First-principles data

| formula | symmetry | case | functional | calculated band gap [eV] | lab value |
|---|---|---|---|---|---|
| In₂GaSbAs₂ | P3m1, no. 156 | - | DFT (LDA) | 0.00 | - |
| MgZn₂SeTe₂ | P3m1, no. 156 | - | DFT-PBE | 0.55 | - |
| Tl₂SnCl₆ | Fm3̄m, no. 225 | biaxially strained by -3.6% in the (001) plane, cell otherwise fixed | PBEsol0 | 4.14 | - |
| PbSiP₂ | R3m, no. 160 | under 3 GPa pressure | DFT-HSE06 | 0.15 | - |
| Ca₂MgPbGe₂ | P4̄m2, no. 115 | P4̄m2 ordering, 67% unlike pairs | DFT-HSE06 | 0.00 | - |
| MoZrN₂ | P4/mmm, no. 123 | - | revPBE | 0.00 | - |
| Y₄MgZnSe₈ | F4̄3m, no. 216 | under 1 GPa pressure | PBE0@PBE | 2.24 | - |
| InGa₂P₃ | P6₃mc, no. 186 | - | HSE06+D3(BJ) | 1.68 | - |
| γ-Li₃PO₄ | - | biaxially strained by -3% in the (001) plane, cell otherwise fixed | PBEsol+D3 | 6.18 | unstrained Li3PO4 (γ, Pnma): band gap 8.0 eV (single crystal) |
| LaTe | Fm3̄m, no. 225 | in the unit cell of LaSe | DFT-PBEsol | 0.00 | unstrained LaTe (NaCl type, Fm-3m): band gap 0 eV (a metal, no gap) |
| Co4N | Pm-3m | - | HSEsol | 0.00 | - |
| Na₂KS₃ | Amm2, no. 38 | - | DFT-PBE | 1.12 | - |
| LuSBr | Pmmn, no. 59 | - | DFT-PBE | 2.76 | - |
| ZnCdPb2O4 | P4mm | - | TPSS | 1.07 | - |
| GdB₁₂ | Fm3̄m, no. 225 | +2% uniaxial deformation along [110] | DFT-PBEsol | 0.00 | - |
| K₃NaCr₂O₈ | P3̄m1, no. 164 | under 6 GPa pressure | DFT-PBE | 2.88 | - |